Crystal, Symmetry, Theory, Bulk modulus K [GPa]
apatite-type Sr₅V₃O₁₂F, -, r2SCAN+rVV10, 80
NdZrIr, "P4/nmm, No. 129", r²SCAN, 103
Mg2Cd3Se5, Cmc21, r2SCAN+rVV10, 52
CuInGeSe₄, "I4̄, No. 82", r²SCAN, 41